Simulation summary

r²SCAN run on Y0.9Sc0.1VO4 (I41/a), randomly mixed alloy finished: formation enthalpy = -3.3 eV/atom
r²SCAN run on Nb3As (P42/n), (001) surface plane, 2 Nb termination above NbAs finished: mean in-plane tensile surface stress = 1.8 N/m
r2SCAN with HSE06 band edges run on Li3AlN2 (Ia-3), C on N's site, site 24d at 0.22 0 0.25 finished: number of unpaired spins in charge state +3 = 0.00, number of unpaired spins in charge state +1 = 2, number of unpaired spins in charge state 0 = 1, number of unpaired spins in charge state -1 = 0.00
r²SCAN run on ThCr2Si2-type BaRh2As2 (I4/mmm), (101) surface plane, half a plane of Ba termination above Rh finished: Ba surface-atom displacement along the outward normal, referenced to the slab center = 0.14 Å